Calculated properties

Substitutional In on the Tc site in SrTcO₃ (space group No. 12) (1 in 6) was studied in HSEsol, where its calculated largest spacing between adjacent energy levels near the Fermi level equals 1.342 eV and its calculated E_LUMO − E_HOMO equals 1.342 eV.

Within r²SCAN+rVV10, SnGeAs4Te8 (space group C2/m) is found to have a mass per unit volume of 6.291 g cm⁻³, a mean nearest-neighbor separation of 2.893 Å, an a-axis length of 27.03 Å, a cell parameter along the b axis of 4.131 Å, a lattice constant c of 7.180 Å and a conventional unit-cell parameter β of 95.30 deg.